Calculated properties

When a C atom (bonded to 3 H and C) of intact adsorbed EtSH on pristine am-InGaZnO<sub>4</sub> surface (adsorbate coverage of 0.86 per nm²) is calculated with r2SCAN on r2SCAN+rVV10 geometries (remark: one small patch, and a learned potential made the glass; at best metastable, as a reacted form is lower), the C Bader charge (ground state) is 0.04 e, the atoms-in-molecules (AIM) charge on C with the core vacancy present and its charge counted is -1.09 e and the extra electrons in the adsorbate's Bader volumes with the core hole relative to the ground state (overestimate of charge transfer) is 0.12.

When a carbon–hydrogen defect pair (C<sub>N</sub>–H<sub>i</sub>) in sinoite (Si<sub>2</sub>N<sub>2</sub>O) (charge 0, atom: C with 1 H at 1.11 Å and 3 Si at 1.82 to 1.83 Å, part of the defect) is calculated with r2SCAN meta-GGA, the net Bader charge on C in the ground state is -2.17 e.

We ran r2SCAN on r2SCAN+rVV10 geometries on a C atom (bonded to 3 H and C) of intact adsorbed EtOH on a-HfO<sub>2</sub> (6.7 OH/nm²) (adsorbate coverage of 0.84 per nm²) (remark: one small patch, and a learned potential made the glass) and found that its C Bader charge (ground state) is -0.01 e, its atoms-in-molecules (AIM) charge on C with the core vacancy present and its charge counted is -1.12 e and its extra electrons in the adsorbate's Bader volumes with the core hole relative to the ground state (overestimate of charge transfer) is 0.09.

When a C atom (bonded to 3 H and Al, and to Ti of the surface; one of 3 alike) of intact adsorbed AlMe3 on pristine C54 TiSi<sub>2</sub>(001) (adsorbate coverage of 0.64 per nm²) is calculated with r2SCAN on r2SCAN+rVV10 geometries (remark: the thin slab distorts; the surface is metastable, as it has a lower form; a bond of the surface opens), the C Bader charge (ground state) is -0.80 e, the atoms-in-molecules (AIM) charge on C with the core vacancy present and its charge counted is -1.41 e, the extra electrons in the adsorbate's Bader volumes with the core hole relative to the ground state (overestimate of charge transfer) is 0.44 and the difference between the highest and lowest initial-state C 1s shifts of like atoms is 0.19 eV.

When a C atom (bonded to 3 H and C; one of 2 alike) of intact adsorbed iPrOH on Mo(110)-(2×1) with 0.5 ML of O in threefold hollow sites (adsorbate coverage of 0.89 per nm²) is calculated with r2SCAN on r2SCAN+rVV10 geometries (remark: the hole is probably overscreened in this small cell), the atoms-in-molecules (AIM) charge on C with the core vacancy present and its charge counted is -1.13 e and the extra electrons in the adsorbate's Bader volumes with the core hole relative to the ground state (overestimate of charge transfer) is 0.24.

When a C atom (bonded to 3 H and Si; one of 3 alike) of intact adsorbed SiMe3Cl on bare Cu(111) slab (adsorbate coverage of 1.14 per nm²) is calculated with r2SCAN on r2SCAN+rVV10 geometries (remark: the hole is probably overscreened in this small cell), the atoms-in-molecules (AIM) charge on C with the core vacancy present and its charge counted is -1.46 e and the extra electrons in the adsorbate's Bader volumes with the core hole relative to the ground state (overestimate of charge transfer) is 0.31.

When a C atom (in C6H5CoO; bonded to H, 2 C and Co; one of 5 alike) of the adsorbed product of the step CoCp(CO)2 → Co(C5H5)(CO)* + CO* on bare Ir(111) slab (adsorbate coverage of 0.98 per nm²) is calculated with r2SCAN on r2SCAN+rVV10 geometries (remark: the product may have lower forms), the C Bader charge (ground state) is -0.07 e, the atoms-in-molecules (AIM) charge on C with the core vacancy present and its charge counted is -1.25 e, the extra electrons in the adsorbate's Bader volumes with the core hole relative to the ground state (overestimate of charge transfer) is 0.82 and the difference between the highest and lowest initial-state C 1s shifts of like atoms is 0.19 eV.

When a C atom (bonded to H, O and 2 C) of intact adsorbed AlMe2(OiPr) on bare Ru(0001) slab (adsorbate coverage of 0.99 per nm²) is calculated with r2SCAN on r2SCAN+rVV10 geometries (remark: at best metastable, as a reacted form is lower), the C Bader charge (ground state) is 0.54 e, the atoms-in-molecules (AIM) charge on C with the core vacancy present and its charge counted is -0.55 e and the extra electrons in the adsorbate's Bader volumes with the core hole relative to the ground state (overestimate of charge transfer) is 0.50.

When a C atom (in C9H24N3Zr; bonded to 3 H and C; one of 3 alike) of the adsorbed product of the step O-H* + Zr(NEtMe)4 → O-Zr(NEtMe)3* + HNEtMe on OH-terminated α-cristobalite SiO<sub>2</sub>(101) bearing 4.9 single Si–OH groups per square nanometer (adsorbate coverage of 0.61 per nm²) is calculated with r2SCAN on r2SCAN+rVV10 geometries (remark: the product may have lower forms), the C Bader charge (ground state) is 0.03 e, the atoms-in-molecules (AIM) charge on C with the core vacancy present and its charge counted is -1.13 e, the extra electrons in the adsorbate's Bader volumes with the core hole relative to the ground state (overestimate of charge transfer) is 0.08 and the difference between the highest and lowest initial-state C 1s shifts of like atoms is 0.23 eV.

When a C atom (bonded to 3 H and C; the lower in binding energy of 2 such; one of 4 alike) of gaseous tris(isopropylcyclopentadienyl)lanthanum (La(iPrCp)3) (isolated, in vacuum) is calculated with r2SCAN on r2SCAN+rVV10 geometries, the C Bader charge (ground state) is 0.14 e, the atoms-in-molecules (AIM) charge on C with the core vacancy present and its charge counted is -1.12 e and the difference between the highest and lowest initial-state C 1s shifts of like atoms is 0.18 eV.

We ran r2SCAN on r2SCAN+rVV10 geometries on a C atom (bonded to H and 2 C, and to Si of the surface; one of 2 alike) of intact adsorbed NiCp2 on clean NiSi(010) (Pnma setting, b the shortest axis) (adsorbate coverage of 0.89 per nm²) (remark: the thin slab distorts; the surface is metastable, as it has a lower form; partly dissociated, with a bond stretched by over 18%) and found that its C Bader charge (ground state) is -0.55 e, its atoms-in-molecules (AIM) charge on C with the core vacancy present and its charge counted is -1.27 e, its extra electrons in the adsorbate's Bader volumes with the core hole relative to the ground state (overestimate of charge transfer) is 0.59 and its difference between the highest and lowest initial-state C 1s shifts of like atoms is 0.07 eV.

We ran r2SCAN on r2SCAN+rVV10 geometries on a C atom (in C2CoNO3; bonded to O and Co) of reacted Co(CO)3(NO) (split into C2CoNO3 (on Al and Ru) and CO (on Ru)) on clean RuAl(110) (adsorbate coverage of 1.00 per nm²) (remark: other products may be lower) and found that its C Bader charge (ground state) is 1.01 e, its atoms-in-molecules (AIM) charge on C with the core vacancy present and its charge counted is 0.38 e and its extra electrons in the adsorbate's Bader volumes with the core hole relative to the ground state (overestimate of charge transfer) is 0.99.

When a C atom (in C4F6; bonded to 2 F and C, and to Ge of the surface) of reacted hexafluorobutadiene (inserted into a surface Ge-Si bond) on Si<sub>0.5</sub>Ge<sub>0.5</sub>(100)-(2×1):H with one H per dimer atom (adsorbate coverage of 0.82 per nm²) is calculated with r2SCAN on r2SCAN+rVV10 geometries (remark: one random arrangement of the alloy; other products may be lower), the C Bader charge (ground state) is 0.96 e, the atoms-in-molecules (AIM) charge on C with the core vacancy present and its charge counted is 0.20 e and the extra electrons in the adsorbate's Bader volumes with the core hole relative to the ground state (overestimate of charge transfer) is 0.48.

When a C atom (in C5HF6O2; bonded to O and 2 C) of reacted hexafluoroacetylacetone (enol) (split into C5HF6O2 (on Ga and O) and H (on O)) on pristine (010) facet of β-phase Ga<sub>2</sub>O<sub>3</sub> (adsorbate coverage of 0.73 per nm²) is calculated with r2SCAN on r2SCAN+rVV10 geometries (remark: the surface is metastable, as it has a lower form; other products may be lower; less sure, as electrons probably drifted into a level that the hole pulls down), the atoms-in-molecules (AIM) charge on C with the core vacancy present and its charge counted is -0.09 e and the extra electrons in the adsorbate's Bader volumes with the core hole relative to the ground state (overestimate of charge transfer) is 0.34.

We ran r2SCAN on r2SCAN+rVV10 geometries on a C atom (in C9H10O2Ru; bonded to H, 2 C and Ru; one of 5 alike) of reacted RuCpEt(CO)2 (inserted into a surface Si-N bond) on Si<sub>3</sub>N<sub>4</sub> (amorphous, 4.3 NH<sub>2</sub> + 4.3 NH per nm²) (adsorbate coverage of 0.86 per nm²) (remark: one small patch, and a learned potential made the glass; the surface is metastable, as it has a lower form; other products may be lower) and found that its C Bader charge (ground state) is -0.22 e, its atoms-in-molecules (AIM) charge on C with the core vacancy present and its charge counted is -1.25 e, its extra electrons in the adsorbate's Bader volumes with the core hole relative to the ground state (overestimate of charge transfer) is 0.13 and its difference between the highest and lowest initial-state C 1s shifts of like atoms is 0.19 eV.

When a C atom (in C7H18NSi, which has no bond to the surface; bonded to 3 H and Si; C-Si 1.87 Å) of reacted trimethyl(pyrrolidino)silane (turned into C7H18NSi (with H from the slab, with no bond to the surface)) on TiN(111) with a mixed O/OH termination (O:OH = 2:1) filling all sites of the next N layer (adsorbate coverage of 1.08 per nm²) is calculated with r2SCAN on r2SCAN+rVV10 geometries (remark: an idealized termination; other products may be lower), the C Bader charge (ground state) is -0.70 e.

When a C atom (in CO; bonded to O, and to Si of the surface) of reacted Mo(CO)6 (split into C5MoO5 (on Si) and CO (on Si)) on unpassivated silicon (100) in the p(2×2) tilted-dimer structure (adsorbate coverage of 0.85 per nm²) is calculated with r2SCAN on r2SCAN+rVV10 geometries (remark: other products may be lower; less sure, as electrons probably drifted into a level that the hole pulls down), the atoms-in-molecules (AIM) charge on C with the core vacancy present and its charge counted is 0.03 e and the extra electrons in the adsorbate's Bader volumes with the core hole relative to the ground state (overestimate of charge transfer) is 0.86.

We ran r2SCAN on r2SCAN+rVV10 geometries on a C atom (in a molecule with no bond to the surface; bonded to H and 2 C) of intact adsorbed acetylacetone (enol) on hydroxyl-terminated α-Al<sub>2</sub>O<sub>3</sub>(0001) at a bridging OH coverage of 15.3 nm⁻² (adsorbate coverage of 0.73 per nm²) and found that its C Bader charge (ground state) is 0.11 e, its atoms-in-molecules (AIM) charge on C with the core vacancy present and its charge counted is -1.26 e and its extra electrons in the adsorbate's Bader volumes with the core hole relative to the ground state (overestimate of charge transfer) is 0.09.

When interstitial fluorine (F<sub>i</sub>) in 4H-SiC in P6<sub>3</sub>mc, No. 186 (4H polytype, charge state +1) is calculated with r2SCAN meta-GGA, the Bader atomic charge at a single C site (distance to defect centre: 2.7 Å) is -2.76 e, the Bader atomic charge at a single Si site (distance to defect centre: 2.8 Å) is 2.75 e, the C Bader charge (mean of 2 atoms, 2.9 Å from defect centre) is -2.70 e, the Bader atomic charge at a single Si site (distance to defect centre: 2.9 Å) is 2.73 e, the Bader atomic charge at a single Si site (distance to defect centre: 3.0 Å) is 2.73 e and the Bader atomic charge at a single C site (distance to defect centre: 3.2 Å) is -2.71 e.

When a C atom (in C2H5; bonded to 3 H and C) of the adsorbed product of the step ZnEt2 → ZnEt* + Et* on bare Rh(111) slab (adsorbate coverage of 1.01 per nm²) is calculated with r2SCAN on r2SCAN+rVV10 geometries (remark: the product may have lower forms), the C Bader charge (ground state) is -0.03 e, the atoms-in-molecules (AIM) charge on C with the core vacancy present and its charge counted is -1.12 e and the extra electrons in the adsorbate's Bader volumes with the core hole relative to the ground state (overestimate of charge transfer) is 0.53.

We ran r2SCAN on r2SCAN+rVV10 geometries on a C atom (bonded to 3 H and C) of intact adsorbed acetic acid on clean AlN(10-10) (adsorbate coverage of 1.08 per nm²) (remark: at best metastable, as a reacted form is lower) and found that its C Bader charge (ground state) is -0.02 e, its atoms-in-molecules (AIM) charge on C with the core vacancy present and its charge counted is -1.13 e and its extra electrons in the adsorbate's Bader volumes with the core hole relative to the ground state (overestimate of charge transfer) is 0.23.

We ran r2SCAN on r2SCAN+rVV10 geometries on a C atom (bonded to 2 H and 2 C; C-C 1.52 Å) of gaseous butylphosphonic acid (BuPO3H2) (isolated molecule) and found that its C Bader charge (ground state) is 0.07 e and its atoms-in-molecules (AIM) charge on C with the core vacancy present and its charge counted is -1.07 e.

When a C atom (bonded to H and 2 C; C-C 1.39 Å; the lower in binding energy of 2 such; one of 2 alike) of gaseous trimethoxy(phenyl)silane (SiPh(OMe)3) (isolated, in vacuum) is calculated with r2SCAN on r2SCAN+rVV10 geometries, the C Bader charge (ground state) is 0.05 e and the atoms-in-molecules (AIM) charge on C with the core vacancy present and its charge counted is -1.25 e.

We ran r2SCAN on r2SCAN+rVV10 geometries on a C atom (in C6H18HfN3; bonded to 3 H and N; one of 6 alike) of the adsorbed product of the step Hf(NMe2)4 → Hf(NMe2)3* + NMe2* on bare, unpassivated (-111) surface of the monoclinic polymorph of ZrO<sub>2</sub> (adsorbate coverage of 0.75 per nm²) (remark: the product may have lower forms) and found that its C Bader charge (ground state) is 0.38 e, its atoms-in-molecules (AIM) charge on C with the core vacancy present and its charge counted is -0.74 e, its extra electrons in the adsorbate's Bader volumes with the core hole relative to the ground state (overestimate of charge transfer) is 0.21 and its difference between the highest and lowest initial-state C 1s shifts of like atoms is 0.57 eV.